HfTaB4 (space group P6/mmm, no. 191) was studied in Ziman's formula (on r2SCAN's electron-phonon coupling, with PBEsol's spin-orbit correction), where its d ln ρ_e-ph/dT at T = 300 K (r2SCAN, SOC-corrected where applicable) equals 0.472 % per K.

Within r²SCAN, MnCoCuGe2 (space group P3m1) is found to have a ρ_calc of 7.62 g cm⁻³, a ΔE vs. competing phases of 63 meV/atom, an E_coh of 4.00 eV atom⁻¹ and an electronic density of states at the Fermi level N(E_F) of 0.33 per eV per atom.

RbScF4 (space group Pmmn) was studied in r2SCAN+rVV10, where its net magnetic moment μ equals 0.00 μB per atom.

Within r2SCAN+rVV10, cadmium diphosphate (Cd2P2O7) (space group P-1, no. 2) is found to have a formation energy from the elements of -2.17 eV atom⁻¹.